DFT results

WInO4 (P21/c) was studied in SevenNet-0 (machine-learned potential) (remark: without LO-TO splitting), where its highest phonon wavenumber at q = 0 (without LO–TO splitting) equals 712 cm-1.
Within r²SCAN+D3(BJ), NSe<sub>2</sub>O (P-1, No. 2) (at 1 GPa) (remark: without LO-TO splitting) is found to have a highest phonon wavenumber at q = 0 (without LO–TO splitting) of 851 cm-1.